DFT results

With rev-vdW-DF2//r2SCAN+rVV10, we obtain for the reaction [C4H7O]* + Ru(dmbd)(CO)3 → [C4H7O]Ru(dmbd)(CO)2* + CO (Ru(dmbd)(CO)3 = tricarbonyl(2,3-dimethylbutadiene)ruthenium) at a full inhibitor layer of butanal (bound by butanal → C4H7O* + ½ H2; 3.8 per nm²), less one molecule per cell, on bare (0001) face of ruthenium (supercell area of 1.57 nm²) (remark: not checked against measurements; a spectator ligand has slipped on or left its metal) an E_TS relative to the separated reactants of 0.15 eV, an E_TS − E_IS, with the adsorbed state as initial state (IS) of 0.85 eV and an E(adsorbed products) − E(separated reactants) of -0.05 eV. With rev-vdW-DF2//r2SCAN+rVV10, we obtain for the reaction Ru(tmm)(CO)3 → C7H5O3Ru* + H* (by C-H scission; Ru(tmm)(CO)3 = tricarbonyl(trimethylenemethane)ruthenium) at a full inhibitor layer of butanethiol (bound by BuSH → C4H9S* + ½ H2; 5.4 per nm²), less one molecule per cell, on bare (111) face of platinum (supercell area of 1.67 nm²) (remark: not checked against measurements; an unconfirmed saddle) an E_TS relative to the separated reactants of 0.94 eV, an E_TS − E_IS, with the adsorbed state as initial state (IS) of 1.45 eV and an inhibitor-induced shift in transition-state energy (inhibited minus uninhibited surface, each at its best site) of 3.26 eV. With ωB97M-V//r2SCAN+rVV10, we obtain for the reaction O-H* + HfCl4 → O-HfCl3* + HCl on amorphous InGaZnO4 surface with an OH density of 6.9 nm⁻² (supercell area of 1.16 nm²) (remark: r2SCAN+rVV10 missed its lab check on barriers; one patch of a glass that a learned potential made; the slab has a lower form) an E_TS relative to the separated reactants of -1.77 eV. With rev-vdW-DF2//r2SCAN+rVV10, we obtain for the reaction HfCl4 → HfCl3* + Cl* at a full inhibitor layer of bis(dimethylamino)dimethylsilane (bound by SiMe2(NMe2)2 + H* → SiC4H12N* + C2H7N; 1.7 per nm²), less one molecule per cell, on amorphous HfO2 surface with an OH density of 6.7 nm⁻² (supercell area of 1.19 nm²) (remark: not checked against measurements; one patch of a glass that a learned potential made) an E_TS relative to the separated reactants of -1.47 eV, an E_TS − E_IS, with the adsorbed state as initial state (IS) of 0.31 eV, an inhibitor-induced shift in transition-state energy (inhibited minus uninhibited surface, each at its best site) of 0.29 eV and an E(adsorbed products) − E(separated reactants) of -1.81 eV. Calculations on the reaction AlMe2(OiPr) → AlC4H10O* + CH3* (AlMe2(OiPr) = isopropoxodimethylaluminium) on amorphous SiO2 surface with an OH density of 4.1 nm⁻² (supercell area of 1.45 nm²) with rev-vdW-DF2//r2SCAN+rVV10 (remark: r2SCAN+rVV10 missed its lab check on barriers; one patch of a glass that a learned potential made; the slab has a lower form) yield an E_TS relative to the separated reactants of 1.93 eV. Calculations on the reaction Al-N + H2 → Al-H + H-N of one molecule with one Al-N bond in amorphous AlN (mean over 2 typical bonds) with rev-vdW-DF2 on r2SCAN+rVV10 geometries (remark: barely checked against measurements; a learned potential made the glass; probably about 0.2 eV too low, to judge by coupled cluster on molecules; the search is unsure in glasses with a metal; many such bonds gave no path; the molecule may have easier ways to react; at some sites the attacked bond doesn't fully break) yield a reaction barrier measured from the free molecule and the empty glass of 2.47 eV. With r2SCAN+rVV10, we obtain for the reaction Si-CH3 + HCl → Si-Cl + CH4 of one molecule with one Si-CH3 bond in organosilicate glass (SiCOH) with one methyl group to three Si (modelled as Si30C10O55H30) (at one 1.83 Å bond picked as typical, with the attacked Si bonded to 3 O and 1 C, and the leaving C to 3 H and 1 Si at angles of 110°, 110° and 112° to the bond) (remark: barely checked against measurements; the glass is a bond-switching model; probably about 0.2 eV too low, to judge by coupled cluster on molecules) a reaction barrier measured from the free molecule and the empty glass of 1.72 eV and an energy barrier relative to the most stable pre-reaction complex at the bond of 1.84 eV. Calculations on the reaction [C4H9S]* + MoO2Cl2 → Cl* + [C4H9S]MoO2Cl at a full inhibitor layer of butanethiol (bound by BuSH → C4H9S* + ½ H2; 6.1 per nm²) on bare (0001) face of cobalt (supercell area of 1.47 nm²) with optB88-vdW//r2SCAN+rVV10 (remark: not checked against measurements; from a constrained structure, not a true saddle; the top may be a constrained point on the way into the layer) yield an E_TS relative to the separated reactants of 2.12 eV. Calculations on the reaction Si-OH + HCl → Si-Cl + H2O of one molecule with one Si-OH bond in SiO2 glass with six Si atoms per OH group (represented by Si36O75H6) (averaged over 3 representative bonds) with r2SCAN on r2SCAN+rVV10 geometries (remark: barely checked against measurements; the glass is a bond-switching model; probably about 0.2 eV too low, to judge by coupled cluster on molecules) yield a reaction barrier measured from the free molecule and the empty glass of 1.22 eV and an energy barrier relative to the most stable pre-reaction complex at the bond of 1.31 eV. Calculations on the reaction Hf(NMe2)4 → Hf(NMe2)3* + NMe2* (Hf(NMe2)4 = tetrakis(dimethylamido)hafnium) at a full inhibitor layer of butanethiol (bound by BuSH → C4H9* + S* + ½ H2; 2.7 per nm²) on bare (110) face of tungsten (supercell area of 1.48 nm²) with optB88-vdW//r2SCAN+rVV10 (remark: not checked against measurements; the inhibitors move aside, over an unknown barrier) yield an E_TS relative to the separated reactants of 0.31 eV, an E_TS − E_IS, with the adsorbed state as initial state (IS) of 1.41 eV, an inhibitor-induced shift in transition-state energy (inhibited minus uninhibited surface, each at its best site) of 3.28 eV and an E(adsorbed products) − E(separated reactants) of -0.95 eV. Calculations on the reaction Si-CH3 + H2 → Si-H + CH4 of one molecule with one Si-CH3 bond in amorphous SiC:H with a hydrogen content of 42 at.% (simulation cell Si40C44H60) (minimum encountered when sampling such bonds) with PBE0-D3(BJ) on r2SCAN+rVV10 geometries (remark: barely checked against measurements; the glass is a bond-switching model; probably about 0.2 eV too low, to judge by coupled cluster on molecules) yield a reaction barrier measured from the free molecule and the empty glass of 2.60 eV. With rev-vdW-DF2 on r2SCAN+rVV10 geometries, we obtain for the reaction Ti-O + NH3 → Ti-NH2 + H-O of one molecule with one Ti-O bond in TiO2 in the amorphous state (at one Ti–O–Ti linkage of 138°, 1.79 Å breaking bond selected for a low-energy final state, target Ti bonded to 5 O, leaving O to 2 Ti) (remark: barely checked against measurements; a learned potential made the glass; other bonds change too; probably about 0.2 eV too low, to judge by coupled cluster on molecules; the search is unsure in glasses with a metal; the attacked bond doesn't fully break) a reaction barrier measured from the free molecule and the empty glass of 1.08 eV and an energy barrier relative to the most stable pre-reaction complex at the bond of 1.65 eV. Calculations on the reaction SiMe3(NMe2) → C5H14NSi* + H* (by C-H scission; SiMe3(NMe2) = (dimethylamino)trimethylsilane) on native-oxide model for ruthenium consisting of a disordered RuO2 layer on Ru(0001) with 3.8 OH per square nanometre (supercell area of 1.57 nm²) with r2SCAN+rVV10 (remark: this method missed its lab check on barriers; one patch of a glass that a learned potential made) yield an E_TS relative to the separated reactants of -0.26 eV. With rev-vdW-DF2 on r2SCAN+rVV10 geometries, we obtain for the reaction Si-O + H2O → Si-OH + H-O of one molecule with one Si-O bond in Si4O5N2 in the amorphous state (averaged over 3 representative bonds) (remark: barely checked against measurements; a learned potential made the glass; probably about 0.2 eV too low, to judge by coupled cluster on molecules; at some sites the attacked bond doesn't fully break; at some sites a higher saddle may lie on the way) a reaction barrier measured from the free molecule and the empty glass of 1.61 eV and an energy barrier relative to the most stable pre-reaction complex at the bond of 1.90 eV. Calculations on the reaction [C2H3O2]* + MoCl5 → Cl* + [C2H3O2]MoCl4* at a full inhibitor layer of acetic acid (bound by AcOH + OH* → C2H3O2* + H2O; 5.7 per nm²), less one molecule per cell, on OH-covered wurtzite CoO(0001) (5.7 bridging OH/nm²) as a model for the native oxide on Co (supercell area of 1.40 nm²) with rev-vdW-DF2//r2SCAN+rVV10 (remark: not checked against measurements; from a constrained structure, not a true saddle; its electronic state is in doubt; this method nearly closes the oxide's gap) yield an E_TS relative to the separated reactants of -0.38 eV and an E_TS − E_IS, with the adsorbed state as initial state (IS) of 0.86 eV. Calculations on the reaction O-[C3H9Si]* + MoO2Cl2 → O-MoOCl2(O[C3H9Si])* at a full inhibitor layer of (dimethylamino)trimethylsilane (bound by SiMe3(NMe2) + H* → SiC3H9* + C2H7N; 2.0 per nm²) on β-Si3N4(0001) with 6.0 OH and 6.0 NH per nm² (1.50 nm² cell) with r2SCAN+rVV10 (remark: not checked against measurements; the slab has a lower form) yield an E_TS relative to the separated reactants of 1.96 eV, an E_TS − E_IS, with the adsorbed state as initial state (IS) of 2.36 eV and an E(adsorbed products) − E(separated reactants) of -0.36 eV. Calculations on the reaction AlMe3 → AlMe2* + Me* (AlMe3 = trimethylaluminium) at a full inhibitor layer of aniline (bound by aniline + OH* → C6H6N* + H2O; 4.5 per nm²) on amorphous Al2O3 surface with an OH density of 7.2 nm⁻² (supercell area of 1.11 nm²) with r2SCAN+rVV10 (remark: not checked against measurements; from a constrained structure, not a true saddle; one patch of a glass that a learned potential made; the slab has a lower form) yield an E_TS relative to the separated reactants of 1.47 eV, an E_TS − E_IS, with the adsorbed state as initial state (IS) of 1.97 eV and an inhibitor-induced shift in transition-state energy (inhibited minus uninhibited surface, each at its best site) of 2.77 eV. Calculations on the reaction Si-O + H2O → Si-OH + H-O of one molecule with one Si-O bond in fluorosilicate glass (SiOF) with 7% F (modelled as Si36F8O68) (at one 1.62 Å bond picked as typical, with the attacked Si bonded to 4 O, and the leaving O to 2 Si at an angle of 150° to the bond) with PBE0-D3(BJ) on r2SCAN+rVV10 geometries (remark: barely checked against measurements; the glass is a bond-switching model; probably about 0.2 eV too low, to judge by coupled cluster on molecules) yield a reaction barrier measured from the free molecule and the empty glass of 1.39 eV and an energy barrier relative to the most stable pre-reaction complex at the bond of 1.77 eV. Calculations on the reaction O-H* + Ru(EtCp)2 → O-Ru(EtCp)* + EtCpH (Ru(EtCp)2 = bis(ethylcyclopentadienyl)ruthenium) at a full inhibitor layer of acetic acid (bound by AcOH + OH* → C2H3O2* + H2O; 3.4 per nm²) on a-WO3 with 4.1 OH/nm² (W native oxide model) (supercell area of 1.46 nm²) with rev-vdW-DF2//r2SCAN+rVV10 (remark: not checked against measurements; from a constrained structure, not a true saddle; one patch of a glass that a learned potential made) yield an E_TS relative to the separated reactants of 2.17 eV, an E_TS − E_IS, with the adsorbed state as initial state (IS) of 2.96 eV and an inhibitor-induced shift in transition-state energy (inhibited minus uninhibited surface, each at its best site) of 2.17 eV. Calculations on the reaction O-H* + Hf(NMe2)4 → O-Hf(NMe2)3* + HNMe2 (Hf(NMe2)4 = tetrakis(dimethylamido)hafnium) at a full inhibitor layer of (dimethylamino)trimethylsilane (bound by SiMe3(NMe2) + H* → SiC3H9* + C2H7N; 2.7 per nm²) on amorphous MoO3 with 4.1 OH per nm² (a model of molybdenum's native oxide) (1.46 nm² cell) with HSE06-D3(BJ)//r2SCAN+rVV10 (remark: not checked against measurements; a surface atom is drawn up, over an unknown barrier; from a constrained structure, not a true saddle; its electronic state is in doubt; may be too low, as electrons probably enter the slab's coarsely sampled conduction band; one patch of a glass that a learned potential made; the top may be a constrained point on the way into the layer) yield an E_TS relative to the separated reactants of 0.18 eV. With r2SCAN+rVV10, we obtain for the reaction Hf(NMe2)4 → C8H23HfN4* + H* (by C-H scission; Hf(NMe2)4 = tetrakis(dimethylamido)hafnium) at a full inhibitor layer of acetylacetone (enol) (bound by Hacac → C5H7O2* + H*; 2.6 per nm²) on bare C54-TiSi2(001) (1.57 nm² cell) (remark: not checked against measurements; the slab has a lower form) an E_TS relative to the separated reactants of 1.14 eV, an E_TS − E_IS, with the adsorbed state as initial state (IS) of 1.75 eV and an inhibitor-induced shift in transition-state energy (inhibited minus uninhibited surface, each at its best site) of 3.59 eV. Calculations on the reaction Si-CH3 + H2S → Si-SH + CH4 of one molecule with one Si-CH3 bond in amorphous SiCN:H with a hydrogen content of 39 at.% (simulation cell Si36N22C28H54) (one site picked for a low-lying TS, d(Si–C) = 1.88 Å, attacked Si bound to 1 N + 3 C, leaving C to 3 H + 1 Si, ∠Si–C–X = 106°, 112°, 116°) with r2SCAN+rVV10 (remark: barely checked against measurements; the glass is a bond-switching model; probably about 0.2 eV too low, to judge by coupled cluster on molecules) yield a reaction barrier measured from the free molecule and the empty glass of 1.56 eV and an energy barrier relative to the most stable pre-reaction complex at the bond of 1.97 eV. Calculations on the reaction Ru(tmm)(CO)3 → Ru(tmm)(CO)2* + CO* (Ru(tmm)(CO)3 = tricarbonyl(trimethylenemethane)ruthenium) at a full inhibitor layer of acetylacetone (enol) (bound by Hacac → C5H7O2* + ½ H2; 2.7 per nm²) on bare Cu(111) (1.48 nm² cell) with rev-vdW-DF2//r2SCAN+rVV10 (remark: not checked against measurements; the inhibitors move aside, over an unknown barrier; the top may be a constrained point on the way into the layer) yield an E_TS relative to the separated reactants of 0.71 eV and an inhibitor-induced shift in transition-state energy (inhibited minus uninhibited surface, each at its best site) of 0.78 eV. Calculations on the reaction Si-CH3 + H2 → Si-H + CH4 of one molecule with one Si-CH3 bond in porous low-k organosilicate glass (SiCOH) with two methyl groups per three Si atoms (simulated as Si27C18O45H54) (one bond chosen as representative, 1.83 Å long, coordination 3 O + 1 C at the attacked Si and 3 H + 1 Si at the leaving C, angles to the bond at that C 110°, 110°, 112°) with PBE0-D3(BJ) on r2SCAN+rVV10 geometries (remark: barely checked against measurements; the glass is a bond-switching model; other bonds change too; probably about 0.2 eV too low, to judge by coupled cluster on molecules) yield a reaction barrier measured from the free molecule and the empty glass of 2.98 eV and an energy barrier relative to the most stable pre-reaction complex at the bond of 3.09 eV.